| Formula | Symmetry | Case | Method | Remark | Result |
|---|---|---|---|---|---|
| tantalum(III) nitride | P-62m, No. 189 | vacancy-mediated migration of Ti, Ta sublattice, paired with V_Ta, rich limits at the elemental references or the onset of spontaneous vacancy formation, other compounds not considered | RPBE on r²SCAN geometries | the same calculation in r2SCAN missed its lab check; may not be converged with the cell's size; diffusion in real samples may be far faster | Ta-rich activation energy for diffusion via equilibrium vacancies 5.99 eV; N-rich activation energy for diffusion via equilibrium vacancies 4.03 eV |
| Al3Ru2 | I4/mmm, No. 139 | migration of the Al vacancy, self-diffusion, chemical potentials bounded by the elemental phases or spontaneous vacancy formation, competing compounds not considered | RPBE on r²SCAN geometries | the same calculation in r2SCAN missed its lab check; an upper bound; diffusion in real samples may be far faster | Ru-rich activation energy for diffusion via equilibrium vacancies 2.54 eV; Al-rich activation energy for diffusion via equilibrium vacancies 3.66 eV |